Simulation summary

optB88-vdW//r²SCAN+rVV10 gives the reaction HfCl4 → HfCl3* + Cl* at a full inhibitor layer of butylamine (bound by BuNH2 + OH* → C4H10N* + H2O; 4.2 per nm²) on non-crystalline HfO$_2$ with 6.7 surface OH groups per square nanometer (in-plane cell area 1.19 nm²) (remark: not checked against measurements; one patch of a glass that a learned potential made; other bonds change too) a reaction energy (from the separated reactants to the adsorbed products) of -2.11 eV.
PBE0-D4//rev-vdW-DF2 predicts that CdI$_2$ (solid) (layered structure, space group P-3m1, 1 formula unit per primitive cell) (remark: the same calculation in rev-vdW-DF2 missed its lab check on differences between like compounds; melting and decomposition are ignored) has a log10 of the vapor pressure in Pa (25 °C) of -14.0, a log10 of the vapor pressure in Pa (300 °C) of -0.9, a log10 of the vapor pressure in Pa (350 °C) of 0.3, a log10 of the vapor pressure in Pa (400 °C) of 1.2 and a sublimation temperature at a vapor pressure of 1 Torr of 728 K.
DFT-r2SCAN gives an O atom (bonded to 3 In and 1 Zn; to 2 In and 2 Zn without the defect; 3.70 Å from the defect) at interstitial H (charge -1; as a hydroxyl; nearest metals Zn at 2.5 Å, Zn at 2.5 Å, Zn at 2.7 Å, In at 2.9 Å and Zn at 3.1 Å) in amorphous indium zinc oxide with an atomic In:Zn ratio of 1:2 (remark: such values missed their lab check; a learned potential made the glass; it may ionize in a larger cell; metals trap two of the electrons, and in HSE06 such forms are almost never as stable as charge +1; includes a lasting rearrangement of the glass) a quadrupole coupling C_Q of ¹⁷O of 5.84 MHz and a field-gradient asymmetry η of 0.19.
r²SCAN+rVV10 gives rock salt Al0.67Sc0.33N with compensating vacancies on 2.08% of the cation sites and compensating vacancies on 2.08% of the N sites (stress-free, one quasi-random Al31Sc16N47 cell) a volume per cation site of 18.85 Å³.